Simulation summary

1. monoclinic Ca3PbCdS5 (calcium lead cadmium sulfide) (#8): r2SCAN net magnetic moment μ 0.00 μ_B/atom
2. rhombohedral potassium hexafluoroosmate(V) (#148): r2SCAN+rVV10 net magnetic moment μ 0.00 μ_B/atom